Computed values

## RuRh<sub>5</sub>IrB<sub>3</sub> (ruthenium rhodium iridium boride) (Cmc2<sub>1</sub>)
r2SCAN results
magnetic moment: 0.00 μ_B/atom

## RbF<sub>3</sub> (rubidium fluoride) (Pa-3), treated as non-magnetic
r2SCAN results
formation energy: -1.55 eV/atom